cubic Pd₃Sn(111)/hexagonal AlN(112̄0) | r2SCAN+rVV10 with HSE06 band edges (remark: this method failed a lab check: a barrier's change between two metals on one substrate) | φBn: 3.04 eV | φBp: 2.60 eV
cubic AuZn(110)/cubic Cu₃TaSe₄(110) | r2SCAN+rVV10 with HSE06 band edges (remark: this method failed a lab check: a barrier's change between two metals on one substrate) | φBn: 1.20 eV | φBp: 1.19 eV
Im-3m Cr(100) on P42/mnm MnO2(100) | r2SCAN+rVV10 with HSE06 band edges (remark: this method failed a lab check: a barrier's change between two metals on one substrate) | φBn: 0.02 eV | φBp: 1.76 eV
a-B₀.₆Ba₀.₄O₁.₃ on a GaN substrate | r2SCAN with hybrid band edges (remark: a learned potential made the glass; this method failed a lab check: barrier for electrons) | conduction-band offset ΔEc (B₀.₆Ba₀.₄O₁.₃ relative to GaN): 2.476 eV
P-6m2 WN(0001) on Pnma BaI2(001) | r2SCAN+rVV10 with HSE06 band edges (remark: this method failed a lab check: a barrier's change between two metals on one substrate) | φBn: 1.00 eV | φBp: 2.89 eV
cubic HoMg(100)/tetragonal AlGaAs₂(001) [zincblende (100)] | r2SCAN+rVV10 with HSE06 band edges (remark: this method failed a lab check: a barrier's change between two metals on one substrate; 4f levels left out) | φBn: 0.76 eV | φBp: 0.99 eV
WSi2 on Si(111), with segregated Mo | r2SCAN with HSE06 band edges (remark: this method failed its lab check) | φBn: 0.57 eV | φBp: 0.55 eV
Bi(0001)/scheelite-structured CaMoO₄(112) stack | r2SCAN+rVV10 with HSE06 band edges | φBn: 0.60 eV
ScRh on diamond(110) | r2SCAN with HSE06 band edges (remark: this method failed its lab check) | φBn: 4.16 eV | φBp: 1.13 eV
P impurity on the Si site at the interface between C54-phase TiSi₂(311) and Si(111), 1.3×10¹⁴ per cm² | r²SCAN (remark: an idealized interface; this method failed its lab check) | n-type Schottky barrier ΦBn: 0.24 eV | p-type SBH: 0.54 eV
TaC/GaN(101̄0) Schottky contact | r2SCAN with HSE06 band edges (remark: this method failed its lab check) | φBn: 0.61 eV | φBp: 2.54 eV
Pt(111)/rhombohedral oxyfluoride-structured YOF(0001) stack | r2SCAN+rVV10 with HSE06 band edges | φBn: 4.33 eV
NbRh/H-terminated diamond(110) Schottky contact | r2SCAN with HSE06 band edges (remark: this method failed its lab check) | φBn: 4.85 eV | φBp: 0.44 eV
Pd(111)/La-terminated X1 oxyorthosilicate-structured La₂SiO₅(010) stack | r2SCAN+rVV10 with HSE06 band edges | φBn: 3.20 eV
Nb₃Ir/H-terminated diamond(100) Schottky contact | r2SCAN with HSE06 band edges (remark: this method failed its lab check) | φBn: 4.56 eV | φBp: 0.74 eV
MoIr₃/diamond(111) Schottky contact | r2SCAN with HSE06 band edges (remark: this method failed its lab check) | φBn: 3.87 eV | φBp: 1.42 eV
Sc₃RuC₄/Si(110) Schottky contact | r2SCAN with HSE06 band edges (remark: this method failed its lab check) | φBn: 0.54 eV | φBp: 0.58 eV
a-Ti₀.₈Mg₀.₂O₁.₅₄N₀.₁₇ on a 4H-SiC substrate | r2SCAN with hybrid band edges (remark: a learned potential made the glass; this method failed a lab check: barrier for electrons) | conduction-band offset ΔEc (Ti₀.₈Mg₀.₂O₁.₅₄N₀.₁₇ relative to 4H-SiC): -0.456 eV
tetragonal In(101)/trigonal Ag₂BaS₂(0001) | r2SCAN+rVV10 with HSE06 band edges (remark: this method failed a lab check: a barrier's change between two metals on one substrate) | φBn: 0.50 eV | φBp: 1.49 eV
Ru(0001) contact to single-layer GaS | r2SCAN+rVV10 with HSE06 band edges (remark: this method failed a lab check: a barrier's change between two contacts, against spectra) | φBn: 0.903 eV | φBp: 2.372 eV
interfacial selenium impurity on germanium lattice sites, NiGe(010) on Ge(001), 1.55×10¹⁴ per cm² | r²SCAN (remark: the Fermi level reaches a band edge; an idealized interface; this method failed its lab check) | n-type Schottky barrier ΦBn: 0.35 eV | p-type SBH: 0.01 eV
Y₅Sn₃/CdZnTe₂(001) Schottky contact | r2SCAN with HSE06 band edges (remark: this method failed its lab check) | φBn: 0.53 eV | φBp: 0.95 eV
PdGa5 on β-Ga2O3(001) | r2SCAN with HSE06 band edges (remark: this method failed its lab check) | φBn: 0.94 eV | φBp: 3.25 eV
tetragonal FePt(100)/orthorhombic In₄Te₃(010) | r2SCAN+rVV10 with HSE06 band edges (remark: this method failed a lab check: a barrier's change between two metals on one substrate) | φBn: 0.05 eV | φBp: 0.41 eV